When monoclinic ScZr<sub>5</sub>N<sub>4</sub>(11-1) [C2/m] is calculated with DFT-r2SCAN, the surface energy is 2.0 J/m².

We ran DD-RSH-CAM with spin-orbit coupling on trigonal MgCdSeS [P3m1] and found that its computed excess of the least direct gap over the band gap by DD-RSH-CAM is 0.00 eV.